Calculated properties

Calculations on a free-standing 0.5 nm thick (0001) film of Cu2Al3 [P-3m1] (5 atomic layers, both faces Al-terminated and cut 0.95 Å above the next Cu layer, 300 K, current along [1-100]) with RPBE on rescaled r²SCAN geometries (remark: not checked against measurements) yield a ballistic conductance per unit width of 6.80 G₀/nm, a ballistic conductance per unit area of 1.04 ×10¹⁵ S/m², a ratio of ballistic conductance per cross-sectional area to that of the bulk of 1.68 and a conductivity relative to bulk at the same constant relaxation time of 1.71.
Calculations on a free-standing (112) slab, 0.68 nm thick, of niobium monoarsenide [I41md] (asymmetric slab of 6 atomic layers, ordered N adlayer of 3.2 atoms/nm² on the Nb-terminated top surface, T = 300 K, transport along [1-10]) with PBEsol on rescaled r²SCAN geometries (remark: not checked against measurements; functionals differ widely on its moments) yield a ballistic conductance per unit width of 1.75 G₀/nm, a ballistic conductance per unit area of 0.202 ×10¹⁵ S/m², a ratio of ballistic conductance per cross-sectional area to that of the bulk of 3.28, a conductivity relative to bulk at the same constant relaxation time of 0.846 and a fraction of the adsorbate-free film's ballistic conductance along the same lattice direction of 0.493.
With PBEsol on rescaled r²SCAN geometries, we obtain for a free-standing 0.76 nm thick (111) film of OsSi [Pm-3m] (9 atomic layers, both faces Si-terminated, 300 K, current along [10-1]) (remark: not checked against measurements) a ballistic conductance per unit width for a Fermi level shift of -0.2 eV of 7.88 G₀/nm, a ballistic conductance per unit width for a Fermi level shift of -0.1 eV of 6.66 G₀/nm, a ballistic conductance per unit width for a Fermi level shift of +0.1 eV of 5.53 G₀/nm and a ballistic conductance per unit width for a Fermi level shift of +0.2 eV of 4.11 G₀/nm.
With DFT (r2SCAN), we obtain for a free-standing (100) slab, 1.1 nm thick, of copper dialuminide [I4/mcm] ([001] transport at 300 K, 11-atomic-layer slab with two Al-terminated surfaces, each cleaved 1.09 Å above the underlying Al layer, top side carrying an ordered F adlayer of 3.5 × 10¹⁴ atoms/cm²) (remark: not checked against measurements; partly reconstructed from the ideal cut) a ballistic conductance per unit width of 12.1 G₀/nm, a ballistic conductance per unit area of 0.853 ×10¹⁵ S/m², a ratio of ballistic conductance per cross-sectional area to that of the bulk of 0.765, a conductivity relative to bulk at the same constant relaxation time of 0.595 and a fraction of the adsorbate-free film's ballistic conductance along the same lattice direction of 0.910.